Simulation summary

AlCrMoV3 [No. 139]; AM05; electronic density of states near the Fermi level (within about 0.4 eV) 0.857 states/eV per atom
Fe2MnPt8 [No. 12]; LDA; electronic density of states near the Fermi level (within about 0.4 eV) 0.996 states/eV per atom; spin polarization near the Fermi level -6.45 %; largest atomic spin magnetic moment 3.621 μB
Hf6RuAl2 [P-62m], neutral Ru-on-Hf antisite (13-fold site), 27-atom cell; MS-PBEl; electronic density of states near the Fermi level (within about 0.4 eV) 0.884 states/eV per atom
Co2HfSi2 [No. 139], strontium atom occupying a hafnium lattice site, 1 in 5; PBEsol; electronic density of states near the Fermi level (within about 0.4 eV) 0.565 states/eV per atom
Ni3Sn [P63/mmc], Au substituting for Sn, 1 in 6; HSE06; electronic density of states near the Fermi level (within about 0.4 eV) 0.570 states/eV per atom
Co5Ga6 [No. 71]; r2SCAN; electronic density of states near the Fermi level (within about 0.4 eV) 0.470 states/eV per atom
Pd2Si (palladium silicide) [No. 157], germanium atom occupying a palladium lattice site (4-fold site), 1 in 18; HSE06; electronic density of states near the Fermi level (within about 0.4 eV) 0.181 states/eV per atom
IrMgPtSc [No. 99], neutral vacant iridium site, 32-atom cell; optB88-vdW; electronic density of states near the Fermi level (within about 0.4 eV) 0.310 states/eV per atom
Cu3Sn [No. 194], platinum atom occupying a copper lattice site, 16.7% Pt; PBEsol; electronic density of states near the Fermi level (within about 0.4 eV) 0.347 states/eV per atom
C3NbTaW2 [No. 160], neutral vacant tungsten site (3-fold site), 28-atom cell; r2SCAN; electronic density of states near the Fermi level (within about 0.4 eV) 0.373 states/eV per atom
PtS5Sn3Te3 [No. 8]; optB88-vdW; electronic density of states near the Fermi level (within about 0.4 eV) 0.230 states/eV per atom
CN3Sc8 [No. 166], tantalum atom occupying a scandium lattice site (next to 3 N), 1 in 16; LDA; electronic density of states near the Fermi level (within about 0.4 eV) 0.700 states/eV per atom
O12SrW4 [No. 229], neutral hydrogen interstitial defect, 34-atom cell; vdW-DF2 (remark: doubtful: the cell's symmetry or starting geometry may have kept it from a lower structure); electronic density of states near the Fermi level (within about 0.4 eV) 0.210 states/eV per atom
CuIn2Pd5 [No. 55], silver atom occupying a copper lattice site, 1 in 4; HSE06; electronic density of states near the Fermi level (within about 0.4 eV) 0.237 states/eV per atom
Fe7MnNi3Pt3 [No. 99]; PBEsol; electronic density of states near the Fermi level (within about 0.4 eV) 0.967 states/eV per atom; spin polarization near the Fermi level -27.82 %; largest atomic spin magnetic moment 2.840 μB
AuCu2Hf3Zn3 [No. 157]; HSE06; electronic density of states near the Fermi level (within about 0.4 eV) 0.463 states/eV per atom